SCAN gives Al3 In1 N6 Sc2 (space group C2/m) (remark: doubtful: it includes the strain energy of another functional's geometry) a mixing energy relative to Sc5InN6 and Al5InN6 in the C2/m structure of 158.6 meV atom⁻¹.